rock-salt PbSe, substitutional I on the Se site | r2SCAN+rVV10 with HSE06 band edges + a hydrogenic model with r2SCAN's band mass (remark: spin-orbit coupling matters here, and is left out; this method missed its lab check) | (+1/0) donor level above the valence band 0.72 eV | (+1/0) donor level below the conduction band 0.00 eV
NH2/H-terminated AlN(10-10) (one NH2 per surface Al, one H per surface N), reaction N-H* + SiH2(NEt2)2 → N-SiH2(NEt2)* + HNEt2 (first ligand exchange), A_cell = 0.93 nm² | HSE06-D3(BJ)//r2SCAN+rVV10 (remark: r2SCAN+rVV10 missed its lab check on barriers; a higher saddle may lie on the way; crowded by its periodic images) | intrinsic activation energy (adsorbed state to transition state) 0.85 eV | relative energy of the TS (separated reactants = 0) -0.03 eV | transition-state energy relative to the adsorbed products 0.93 eV | overall energy barrier including desorption (largest rise from any state to a subsequent one) 0.85 eV
Si₂Ge≡Ge• centre near the SiO2/relaxed Si0.5Ge0.5(001) interface, 0.5 Å into the Si0.5Ge0.5 from interface 2, total charge -1, reaction: Ge-H → H in one of that atom's back bonds | HISS (remark: one path at one site in one model; the products have a lower arrangement; the same calculation in HSE06 missed its lab check) | energy of the final state relative to the neutral passivated site alone and an electron at the conduction edge of Si0.5Ge0.5 1.77 eV
(CH3)2NNH2* → N(CH3)2* + NH2* on PF3-precovered Ru(0001) (2.9 PF3/nm²), slab cell with a surface area of 1.02 nm² | harmonic transition-state theory on rev-vdW-DF2 (remark: this method missed its lab check on clean surfaces' barriers; may be too fast, as any rise to the separated fragments isn't counted) | log10(k_f/s⁻¹) at 200 °C 9.2 | log10(k_f/s⁻¹) at 300 °C 9.9 | log10(k_f/s⁻¹) at 400 °C 10.4